| Formula | Space group | System | Method | Result |
|---|---|---|---|---|
| SO₃ | P2₁/c | +2% isotropic strain within the (010) plane | LDA | theoretical E_g (direct) 5.571 eV |
| Sr3Al2S6 | I4/mmm | - | LAK | electron band mass 0.43 m_e |